{"compound": "VGa4O8", "space_group": "C2/m", "system": "Si_Ga defect (4-fold site), 1 out of 8", "method": "r²SCAN", "unit-cell edge length a [Å]": 12.19, "b-axis lattice constant [Å]": 2.981, "lattice constant c [Å]": 9.483, "average distance from the impurity site to the 4 nearest atoms [Å]": 1.648, "change in average atomic volume [%]": -0.586}